Computed values

Cr<sub>3</sub>ReB<sub>2</sub> [No. 43] by r2SCAN → formation energy from the elements -0.26 eV per atom